First-principles data

Ni3Li2F12 (P2, No. 3) by r2SCAN => cell volume per atom 10.5 A^3/atom
YCsS2 (P6_3/mmc, No. 194) by HSE06 => computed VBM–CBM gap 3.14 eV
Zr5Ge3 (P6_3/mcm, No. 193) by r2SCAN => theoretical density 7.04 g/cm3, energy above the convex hull of competing phases -12 meV per atom, cohesive energy (E_coh) 5.89 eV per atom, density of states at the Fermi level 0.42 per eV per atom; vs measured: density 7.29 g/cm³ (Mn5Si3 type, x-ray density)
BeCaF4 (P2_1/c, No. 14) by r2SCAN => theoretical density 3.08 g/cm3, energy above the convex hull of competing phases 15 meV per atom, cohesive energy (E_coh) 5.46 eV per atom